Computed values

| compound | symmetry | system | theory | remark | result |
|---|---|---|---|---|---|
| Ga$_{2}$Pt$_{2}$FeMnTi$_{2}$ | P$\bar{4}$m2, no. 115 | $\mathrm{Ir_{Pt}}$ (site 2 of 2), 1/8 substitution | MS1 | doubtful: it includes the strain energy of another functional's geometry | substitution energy E$_{sub}$ 0.02 eV |
| Rh$_{2}$MnTi$_{3}$ | P4/mmm, no. 123 | neutral $\mathrm{Vac_{Ti}}$ (8-fold site), periodic cell with 24 atoms | MVS | - | electronic density of states near the Fermi level (within about 0.4 eV) 0.513 states/eV per atom |
| α2-AlTi$_{3}$ | - | $\mathrm{Ir_{Ti}}$, 1/18 substitution | r²SCAN | - | substitution energy E$_{sub}$ -0.97 eV |
| CdMgGe$_{2}$P$_{4}$ | I$\bar{4}$, no. 82 | $\mathrm{S_{P}}$, 1/16 substitution | PBEsol | - | calculated widest DOS gap near the Fermi level E$_{F}$ 0.858 eV; calculated HOMO-LUMO gap 0.000 eV |
| Ge$_{3}$Te$_{4}$ | R$\bar{3}$m, no. 166 | freestanding sheet, thickness of 2 layers | LDA | - | workfunction 5.03 eV |
| Cu$_{4}$Ni$_{8}$Nb$_{3}$Ta | Fmm2, no. 42 | - | PBEsol | - | volume 12.2 A^3/atom |
| MgLa2Y | C2/m | - | PBEsol | doubtful: it relaxed to a cell whose proportions differ from the given one's by over 8% | elastic stiffness constant C$_{33}$ 43.71 GPa; elastic stiffness constant C$_{44}$ 35.68 GPa; Poisson's ratio (Voigt–Reuss–Hill average) 0.244; longitudinal wave velocity of the polycrystalline aggregate 3.440 km s⁻¹; transverse elastic wave velocity in the polycrystal 2.002 km s⁻¹; θ$_{D}$ from elastic constants 210.9 K |
| W$_{3}$V$_{5}$ | Cmmm, no. 65 | - | r²SCAN | - | volume 14.3 A^3/atom |
| CaCu2Si | R-3m | (10-10) surface, 5.9 Å film | PBEsol | - | electronic density of states near the Fermi level (within about 0.2 eV) 0.525 states/eV per atom |
| Au$_{5}$Pd$_{5}$Sr$_{2}$ | Pmmm, no. 47 | $\mathrm{In_{Au}}$ (12-fold site), 1/10 substitution | r2SCAN+SOC | doubtful: it includes the strain energy of another functional's geometry | substitution energy E$_{sub}$ -0.50 eV |
| A15 IrNb$_{3}$ | - | $\mathrm{Li_{Ir}}$, 1/8 substitution | HSE06 | - | electronic density of states near the Fermi level (within about 0.4 eV) 0.539 states/eV per atom |
| MgB$_{2}$C$_{2}$ | Pnnm, no. 58 | (001) surface, slab thickness = 8.3 Å | HSE06 | - | ⟨d$_{NN}$⟩ 1.637 Å; slab thickness d between the centres of the outermost atoms 7.520 Å; minimum nearest-neighbour distance 1.400 Å |